Simulation summary

compound, symmetry, theory, magnetization M [μ_B/atom], observed
Br6CuIrK, No. 5, r²SCAN+rVV10, 0.11, -
Co5La, No. 74, r2SCAN, 1.28, Co5La (phase not stated): saturation moment per atom 1.18 μB (4.2 K)